r2SCAN+rVV10 gives GaCl in Cmcm a density of 3.69 g/cm³, an energy above competing phases of 157 meV/atom and a cohesive energy of 2.96 eV/atom.
r2SCAN+rVV10 predicts that NaSc4Se5 in R-3m, no. 166 has a width of the clear window above the lowest plasmon of 0.00 eV, a width of the hyperbolic range of photon energy of 0.27 eV, a chroma C* of 24, a lightness L* of 38, a redness a* of 11 and a yellowness b* of -22.
DFT (r2SCAN) gives CaNiAsH in P3m1, no. 156 a phonon-limited resistivity at 300 K along the best direction in r2SCAN of 12.83 μΩ cm, a ratio of the highest to the lowest resistivity by direction in r2SCAN of 2.28, a phonon-limited resistivity at 77 K by Ziman's formula in r2SCAN of 2.36 μΩ cm, a rise of the phonon-limited resistivity with temperature at 300 K of 0.39 % per K, a Drude lifetime of the electrons at 300 K in r2SCAN of 12.3 fs and a plasma energy in r2SCAN of 5.02 eV.
r2SCAN, for the best-conducting or the mean polarisation gives CaZn4Ga2Ge2 in P4/mmm, no. 123 an energy of the lowest plasmon for the best-conducting or the mean polarisation of 13.99 eV.
r2SCAN, from the optical spectrum gives Sc3CuC4 in Immm, no. 71 a plasma energy of the free electrons of 3.20 eV.
hybrid DFT (HSE06) predicts that RaPb2F6 in Immm, no. 71 (spin-restricted) has a calculated band gap of 5.76 eV.
DFT (r2SCAN) predicts that SrZn2F6 in P-31m, no. 162 has a formation energy of -3.13 eV/atom.
DFT (r2SCAN) predicts that ScTiH3 in R3m, no. 160 has a net magnetic moment of 0.00 μB/atom.